Calculated properties

(100)-oriented tetragonal LiAgSO4 surface in I-4, #82, 12.7-Å-thick slab / HSEsol / CBM depth below vacuum: 3.37 eV
monoclinic Hf4ZrSe10 in C2/m, #12, atomically thin sheet, 2-layer-thick film / rev-vdW-DF2 / CBM depth below vacuum: 5.26 eV
(100)-oriented orthorhombic In5N2PAs2 surface in Imm2, #44, 7.8-Å-thick slab / r²SCAN / CBM depth below vacuum: 4.31 eV
(010)-oriented monoclinic Rb2SrSn2Se4 surface in C2/m, #12, 4.2-Å-thick slab / HISS / CBM depth below vacuum: 3.12 eV